Computed values

We ran PBE0 on BeCN2 in I-42d ((001) biaxial strain, ε = -0.75%) and found that its theoretical band gap is 6.57 eV.
When Bi2CN2O2 in P-3m1 ((10-10) biaxial strain, ε = +1.2%) is calculated with HSE06, the volume is 15.7 Å³ per atom.
When K2NiF4-type calcium orthogermanate (+1.5% biaxial strain parallel to (001), zero out-of-plane strain) is calculated with HSE06, the theoretical band gap is 4.79 eV.
When Sr3TeS6 in C2/m is calculated with rSCAN (remark: doubtful: the gap is so narrow that the bands may be inverted), the electron effective mass is 0.60 electron masses.
We ran r2SCAN on Hg7S2Te5 in R3m (P = 2 GPa) and found that its lattice constant a is 4.463 Å, its lattice constant c is 76.58 Å, its density is 7.942 g/cm³, its mean distance to the nearest neighbour is 2.692 Å, its shortest distance from S to its first shell of neighbours is 2.534 Å and its longest distance from S to its first shell of neighbours is 2.654 Å.
We ran EAM (force field) on TaMo6 in R-3m and found that its elastic Debye temperature is 423.5 K.
When TlPbI2Br in Pmmm (at 1 GPa) is calculated with PET-OMAD-S (machine-learned potential), the volume is 38.3 Å³ per atom.
When ordered Ba0.5Sr0.5ScF5 in C2 is calculated with r2SCAN (remark: doubtful), the hole mass (harmonic mean over directions) is 8.843 m_e.
When CeNiGe in P63/mmc is calculated with HSE06, the theoretical band gap is 0.51 eV.
When IrNiCu3Al5 in P4mm is calculated with r2SCAN (remark: doubtful), the shear modulus (Hill average) is 61.08 GPa, the Young's modulus (Hill average) is 162.8 GPa, the elastic constant C11 is 204.2 GPa, the elastic constant C13 is 149.9 GPa, the elastic constant C33 is 177.5 GPa and the Poisson's ratio (Hill average) is 0.333.
We ran PBEsol on MoCo2Pt in I4/mmm (P = 10 GPa) and found that its magnetic moment is 0.00 μB per atom.
We ran PBEsol on Gd2PtAl4Si2 in I4/mmm and found that its density is 6.638 g/cm³, its mean distance to the nearest neighbour is 2.648 Å, its lattice constant a is 4.172 Å, its lattice constant c is 19.36 Å and its mean distance from the Pt site to its 8 nearest neighbours is 2.510 Å.